{"compound": "Co4Ge4Sn2Y", "space_group": "I-42m", "system": "(001) slab, 12.5 Å thick film", "method": "r²SCAN", "mean distance to the nearest neighbour [Å]": 2.385, "distance between the film's outermost nuclei [Å]": 11.95, "shortest distance between two atoms [Å]": 2.250}
{"compound": "Ir2P2Y", "system": "film with its surfaces parallel to the (100) planes, ~8 Å thick, indexed on the ordered crystal's axes, outermost Ir replaced by Rh", "method": "GGA-PBEsol", "mean distance to the nearest neighbour [Å]": 2.443, "height between the outermost atoms [Å]": 6.598, "distance from a replaced site to the nearest atom of the rest of the film [Å]": 2.270}